Crystal; Space group; Case; Theory; Result
2H-TaSe2; P63/mmc; -; vdW-DF; density of states within about 0.4 eV of the Fermi level 0.675 states/eV per atom
Ta3MoZn8; P3m1; neutral Zn vacancy (site 4 of 4), 36-atom cell; DFT (LDA); density of states within about 0.4 eV of the Fermi level 0.523 states/eV per atom
GaZnCu2Y4; R-3m; -; DFT (LDA); density of states within about 0.4 eV of the Fermi level 0.891 states/eV per atom
Mo3VGe5Si3; Pm; point defect Sb_{Ge} (site 1 of 5), site fraction 1/10; DFT-PBEsol; density of states within about 0.4 eV of the Fermi level 0.209 states/eV per atom
EuAu5; P6/mmm; Lu substituting for Eu, 1 in 6; DFT-r2SCAN; "density of states within about 0.4 eV of the Fermi level 1.194 states/eV per atom; spin polarisation near the Fermi level 73.09 %; net spin moment of the cell 35.5 μB; largest spin moment on one atom 6.528 μB"
Rh2PtIn; I4/mmm; Zn substituting for In, 1 in 8; r2SCAN+rVV10+SOC; density of states within about 0.4 eV of the Fermi level 0.994 states/eV per atom
AlCuY; P-62m; neutral point defect V_{Al}, supercell of 27 atoms; r2SCAN+rVV10; density of states within about 0.4 eV of the Fermi level 0.529 states/eV per atom
filled skutterudite Pt4SrGe12; -; point defect Al_{Ge}, site fraction 1/24; r2SCAN+SOC; density of states within about 0.4 eV of the Fermi level 0.458 states/eV per atom
Mg2B; C2/m; point defect C_{B}, site fraction 1/18; HISS; density of states within about 0.4 eV of the Fermi level 0.246 states/eV per atom
NbB2; P-3m1; -; r2SCAN+D3(BJ); density of states within about 0.4 eV of the Fermi level 0.326 states/eV per atom
Pt4La2GeSi3; P-4m2; -; r2SCAN+SOC; density of states within about 0.4 eV of the Fermi level 0.469 states/eV per atom
Y3Pd12Bi; P4/mmm; -; r2SCAN+SOC; density of states within about 0.4 eV of the Fermi level 0.394 states/eV per atom